First-principles data

Q: What does r²SCAN+U give for PuAc₃Rb₄O₈ (space group #166)?
A: The net magnetic moment is 0.00 μB per atom.

Q: What does r²SCAN+rVV10 give for VRhSe₄ (space group #31)?
A: The net magnetic moment is 0.00 μB per atom.

Task: estimate the r2SCAN result for BiAg₂SrF₈ (space group #2).
Answer: net magnetic moment 0.08 μB per atom

Task: estimate the r2SCAN result for Ga₄Ni₃CoY₂ (space group #115).
Answer: net magnetic moment 0.00 μB per atom

Task: estimate the r2SCAN result for RhTi₄Zr (space group #12).
Answer: net magnetic moment 0.00 μB per atom

Q: What does r2SCAN give for WCrN₂ (space group #38)?
A: The net magnetic moment is 0.00 μB per atom.

Task: estimate the r²SCAN+U result for MgFe₂P₂O₈ (space group #1).
Answer: net magnetic moment 0.00 μB per atom

Task: estimate the r²SCAN+U result for Li3NiCoMnO6 (space group C2).
Answer: net magnetic moment 0.00 μB per atom